First-principles data

At the r2SCAN level, an O atom (neighbours In at 2.06 Å (which has 6 O), In at 2.07 Å (6 O), In at 2.14 Å (4 O); 3.14 Å from the defect) at an O vacancy holding one H (charge 0; as H on metal; the missing O was bonded to 2 In and 1 Ga; nearest metals In at 2.0 Å, In at 2.1 Å, In at 3.4 Å, In at 3.5 Å and In at 3.7 Å) in amorphous InGaO_x (In/Ga = 3/1) (remark: not checked against measurements; a learned potential made the glass; this form is never the stable one in HSE06) shows a ¹⁷O isotropic hyperfine coupling constant of -58.6 MHz, a principal ¹⁷O hyperfine coupling constant of smallest magnitude of -43.3 MHz, an intermediate-magnitude principal component of the oxygen-17 hyperfine interaction of -43.3 MHz and an oxygen-17 principal hyperfine parameter A of largest magnitude of -89.2 MHz.
At the r2SCAN level, the I1 stacking fault on (0001) in hexagonal GaN (space group P63mc, no. 186) (2% in-plane biaxial tension (strain)) (remark: not checked against measurements) shows a planar fault energy of 30.2 mJ/m².
At the HSE06 on r2SCAN+rVV10 geometries level, zinc blende Al0.67Sc0.33N with Mg on 6.25% of the cation sites and compensating vacancies on 2.08% of the N sites (stress-free, one quasi-random Al29Sc16Mg3N47 cell) (remark: not checked against measurements) shows a VBM relative to wurtzite, aligned at the anions of 0.03 eV and a ΔCBM vs. wurtzite, anion alignment of 0.03 eV.
At the HSE06 (partly with r2SCAN force constants) + T-matrix and Boltzmann transport level, Si_P in zinc-blende AlP (1×10²⁰ cm⁻³ of defects in the -1 charge state, neglecting phonon-carrier scattering) (remark: the same calculation in r2SCAN missed its lab check on dopants that give free carriers; the change in the bonds probably reaches beyond the atoms calculated) shows a mean rate of pure mass-difference scattering of phonons by defects at 1 THz of 0.00038 ns⁻¹, a mean rate of pure mass-difference scattering of phonons by defects at 1.5 THz of 0.0021 ns⁻¹, a mean rate of pure mass-difference scattering of phonons by defects at 2 THz of 0.0075 ns⁻¹, a mean rate of pure mass-difference scattering of phonons by defects at 3 THz of 0.060 ns⁻¹, a mean rate of pure mass-difference scattering of phonons by defects at 4 THz of 0.31 ns⁻¹ and a mean rate of pure mass-difference scattering of phonons by defects at 6 THz of 0.45 ns⁻¹.
At the r2SCAN level, O_i in a-InGaZnO4 (quench rate 270 K/ps) (at a site where it rests at charge 0 as a peroxide ion, with O bonded to Zn at 1.94 Å, Zn at 1.98 Å, and O bonded to Zn at 1.93 Å, In at 2.15 Å, Fermi level at the conduction band minimum, against ½O2) (remark: a learned potential made the glass; not checked against measurements, and a related check on crystals missed; one site in one model) shows a ΔEf (charge 0) of 0.95 eV and a ΔEf (charge -2) of -0.21 eV.
According to transition-state theory on r2SCAN+rVV10, the reaction O-AlEt2* + NH3 → O-AlEt(NH2)* + C2H6 (co-reactant's ligand exchange; following O-H* + AlEt3 → O-AlEt2* + C2H6; the grafted Al is bonded to one O and one OH of the surface) on α-cristobalite SiO2(101) with 4.9 single Si-OH groups per nm² (1.63 nm² supercell) (remark: this method missed its lab check on barriers) has a log10 of the gas-surface reaction rate in s⁻¹ per free site at a reactant gas pressure of 1 Torr and 300 °C of 4.6, a log10 of the gas-surface reaction rate in s⁻¹ per free site at a reactant gas pressure of 1 Torr and 400 °C of 4.2, a log₁₀ of the first-order rate constant for reaction from the adsorbed state, in s⁻¹, at 100 °C of 3.8, a log₁₀ of the first-order rate constant for reaction from the adsorbed state, in s⁻¹, at 200 °C of 5.6, a log₁₀ of the first-order rate constant for reaction from the adsorbed state, in s⁻¹, at 300 °C of 6.8 and a log₁₀ of the first-order rate constant for reaction from the adsorbed state, in s⁻¹, at 400 °C of 7.7.
According to HSE06-D3(BJ)//r2SCAN+rVV10, the reaction Al* + 3 F* + 3 Zn(C2H5)2(g) → Al vacancy + Al(C2H5)3(g) + 3 ZnF(C2H5)(g) at a top Al atom (originally bonded to 3 O and 3 F) on (0001) surface of fluorinated α-Al2O3, 15.3 F atoms/nm² (1.37 nm² supercell) (remark: r2SCAN+rVV10 missed its lab check on which materials etch) has a total reaction energy per atom removed of 6.82 eV.
At the a collision-limit estimate on r2SCAN-D4//PBE0-D3(BJ) level, the gas-phase reaction WOF4(NH2Me) → WOF4 + MeNH2 (remark: not checked against measurements) shows an upper limit of log10 k∞ (k∞ in s⁻¹) at 200 °C of 5.5, an upper limit of log10 k∞ (k∞ in s⁻¹) at 300 °C of 7.7 and an upper limit of log10 k∞ (k∞ in s⁻¹) at 400 °C of 9.1.
According to HSE06-D3(BJ)//r2SCAN+rVV10, the etch step (*Si)GeI3 + H(g) → *Si• + GeHI3(g) (H• breaking the last Ge-Si back bond, from the Ge side) on Si(111), with one H on each top Si atom (1.15 nm² cell) (remark: not checked against measurements; its electronic state is in doubt) has a ΔE_rxn (separated reactants → adsorbed products, before desorption) of -0.80 eV and a reaction energy of the product desorption step of 0.72 eV.
According to DD-PBE0, missing oxygen atom in amorphous In-Ga oxide with an In-to-Ga atomic ratio of 1:5 (simulation cell of 180 atoms, sample ID 1, Fermi level at the conduction band bottom, energies vs. ½O2) (remark: a learned potential made the glass; not checked against measurements) has an E_form (q = +2, most stable site) of 3.93 eV and an E_form (q = 0, most stable site) of 3.09 eV.
According to r2SCAN, Sc_Hf in monoclinic HfO2 (space group P21/c, no. 14) (charge -1, atom: Hf with 7 O at 2.02 to 2.27 Å, 3.3 Å from the defect) has a Hf Bader charge q (ground state) of 2.64 e and a Bader charge difference Δq of Hf (defective minus pristine crystal) of -0.01 e.
At the optB86b-vdW level, a 3-layer stack of WSi2N4 in AbBcBbA BcCaCcB CaAbAaC stacking (stacking order: bottom → top, anions: uppercase) (remark: not checked against measurements) shows a valence band edge Ev relative to the vacuum above the top surface of -5.023 eV and an EC − E_vac,top of -3.233 eV.
According to harmonic transition-state theory on rev-vdW-DF2, the reaction PH* → H* + P* on Al/Ni-terminated NiAl(110) (remark: this method missed its lab check on barriers) has a log10 of the forward rate constant in s⁻¹ at 200 °C of 10.7, a log10 of the forward rate constant in s⁻¹ at 300 °C of 11.3, a log10 of the forward rate constant in s⁻¹ at 400 °C of 11.6 and a log10 kb (s⁻¹ per site, unit coverages) at 300 °C of 9.4.
According to r2SCAN + T-matrix and Boltzmann transport, F_i in 3C-SiC (1×10²⁰ cm⁻³ of defects in the -1 charge state, neglecting phonon-carrier scattering) (remark: this method missed its lab check on dopants that give free carriers; the defect's scattering is probably a little low; may not be converged in the phonon mesh) has a lattice thermal conductivity reduction at 300 K of 38 % and an increase in inverse thermal conductivity at 300 K of 1.2 m K/kW.
According to ωB97X-D3(BJ), the product complex of the gas-phase protolysis Rh(acac)(cod) + HI → Rh(cod)I + Hacac (singlet; Hacac: acetylacetone (enol), acac: acetylacetonate, cod: 1,5-cyclooctadiene) has an entropy change from the isolated reactants at 298 K and 1 bar of -137.0 J/(mol K) and a sum of Hirshfeld charges on the atoms of the first reactant of 0.22 e.
At the LAK on r2SCAN geometries level, a Ga atom (bonded to 4 O; 3.18 Å from the defect) at an O vacancy (charge +2; the missing O was bonded to 3 Ga; nearest metals Ga at 2.4 Å, Ga at 2.4 Å, Ga at 3.0 Å, Ga at 3.2 Å and Ga at 3.5 Å) in am-Ga2O3 (remark: such values missed their lab check; a learned potential made the glass; includes a lasting rearrangement of the glass) shows a nuclear quadrupole coupling constant C_Q of ⁷¹Ga of 17.0 MHz.